First-principles data

With r2SCAN+U+rVV10, we obtain for BaY2NiO5 (space group Immm, No. 71) a magnetization M of 0.00 μ_B/atom.
Calculations on CaBiCrO5 (space group Pbca, No. 61) with r2SCAN+U (remark: the magnetic order is undecided) yield a magnetization M of 0.12 μ_B/atom.